Compound  Space group  Functional  Compression modulus [GPa]
Zn₃TeS₂  I2₁2₁2₁  PET-OMat-S (machine-learned potential)  63
CoCu₇  Fmmm  EAM (force field)  134
Cu2Zn3  P-3m1  DFT (PBEsol)  108
AgHg₂AlS₄  I4̄2m  PET-MAD-S 1.6 (machine-learned potential)  59
MoZr₂C₃  P3m1  PET-OMat-S (machine-learned potential)  157
ScAl₂B₂N₅  Imm2  PET-OMat-S (machine-learned potential)  214
PdAlO2  R-3m  SevenNet-0 (machine-learned potential)  201
Mg2TiRh4In  P4/mmm  DFT (PBEsol)  167